compound & symmetry & system & theory & bulk modulus B_0 [GPa] \\
\hline
Ba5Bi2OSe & No. 123 & in the unit cell of Ba5Bi2OTe & hybrid DFT (HSE06) & 30 \\
Nb4AlGeC2 & P-6m2 & - & DFT (PBEsol) & 193 \\